Simulation summary

| formula | space group | functional | result |
|---|---|---|---|
| La2AgIn | Fm-3m | r²SCAN | modulus of rigidity 15.2 GPa; Young's modulus 41.5 GPa; Poisson ratio 0.36; density 6.96 g/cm3; bulk modulus 49.6 GPa; universal anisotropy index A^U 1.8 |
| SrYBO4 | P21/m | r²SCAN | energy above the hull (EAH) 62 meV/atom; cohesive energy per atom 6.64 eV per atom; density 4.96 g/cm3 |
| Ba2Fe2AlF11 | P3_2 | r²SCAN+U | electron effective mass for density of states calculations 5.1 m₀; conduction band effective density of states N_c at 300 K 2.9e+20 per cm³; energy distance to the next-lowest conduction band with the same spin orientation 0.03 eV; ΔE from CBM to opposite-spin CBM 0.05 eV; m*_DOS,h 16 m₀; N_v at 300 K 1.6e+21 per cm³ |
| Sr3Ca3As4P2 | P-62m | r²SCAN+rVV10 shifted to the HSE06 gap | n_o(589 nm) 2.82; index of refraction along c at a wavelength of 589 nm 3.88 |
| WNi2Rh | I-4m2 | r²SCAN | W 5d projected DOS at the Fermi level (states/eV per W atom) 0.73; Ni 3d projected DOS at the Fermi level (states/eV per Ni atom) 0.55; Rh 4d projected DOS at the Fermi level (states/eV per Rh atom) 0.43 |
| Ba3YInS6 | R-3c | r²SCAN+rVV10 | 5p-projected electron count per Ba site in the occupied bands 6.0; centre of gravity of the occupied Ba 5p states with respect to the top of the valence band -11.78 eV; 4d-projected electron count per Y site in the occupied bands 1.8; 5s-projected electron count per In site in the occupied bands 0.9; centre of gravity of the occupied In 5s states with respect to the top of the valence band -5.99 eV; 5p-projected electron count per In site in the occupied bands 1.7 |
| Ca2Rh4CuSb3 | P-4m2 | r²SCAN | modulus of rigidity 29.4 GPa; Young's modulus 81.3 GPa; Poisson ratio 0.38; density 7.66 g/cm3; bulk modulus 111 GPa; universal anisotropy index A^U 0.46 |
| ThRh2B2C | I4/mmm | r²SCAN | R at λ = 450 nm 52 %; R at λ = 550 nm 50 %; R at λ = 633 nm 51 %; R at λ = 650 nm 52 % |
| CuH3IO6·H2O | P212121 | r²SCAN+rVV10 | energy above the hull (EAH) 27 meV/atom; cohesive energy per atom 3.42 eV per atom; density 4.01 g/cm3; ΔE_f with SOC -0.752 eV per atom |
| ZnVO3F | P2_1/m | r²SCAN | energy above the hull (EAH) 16 meV/atom; cohesive energy per atom 4.97 eV per atom; density 4.66 g/cm3 |
| Tm3Mg2Al2 | Cmmm | r²SCAN | heat of formation -0.28 eV per atom |
| ScCo12B6 | R-3m | r²SCAN | average Bader volume per Sc atom 11.5 Å³; average Bader volume per Co atom 10.3 Å³; average Bader volume per B atom 7.8 Å³ |